MgZnO2 (Pmc2₁) with 3.12% F substitution for O (1.3×10²¹ cm⁻³), ordered alloy, periodic array of neutral dopants, site beside 2 Mg and 2 Zn, at the undoped r2SCAN lattice, site symmetry m by r²SCAN (remark: not checked against measurements; another form is close in energy, and other methods may prefer it) -> lattice strain along a if the cell were freed 0.299 %, lattice strain along b if the cell were freed 0.355 %, lattice strain along c if the cell were freed 0.385 %, linear lattice strain per dopant density 2.62 Å³, computed change in the band gap from the dopants' lattice strain alone -0.034 eV
monoclinic β-Ga2O3 (C2/m) with 8.33% of the Ga atoms replaced by As (3.2×10²¹ cm⁻³), periodic array of neutral dopants, site beside 6 O, at the undoped r2SCAN lattice, site symmetry m by r²SCAN (remark: not checked against measurements) -> lattice strain along a if the cell were freed 1.438 %, lattice strain along b if the cell were freed 0.859 %, lattice strain normal to a and b if the cell were freed 0.507 %, linear lattice strain per dopant density 2.95 Å³, computed change in the band gap from the dopants' lattice strain alone -0.217 eV